Computed values

- α-quartz germanium oxide, silicon interstitial: HSE06 hybrid DFT (remark: the guest may have taken a host atom's site; this charge state isn't settled) d_NN(Si–O) at q = +3 1.57 Å